Simulation summary

| formula | space group | method | √⟨u_a²⟩ of Se at 298 K [Å] | u_rms(Se) along b at 298 K [Å] | root-mean-square displacement of selenium along the c axis at 298 K [Å] |
|---|---|---|---|---|---|
| AlYSe3 | Pm | r2SCAN+rVV10 | 0.132 | 0.102 | 0.122 |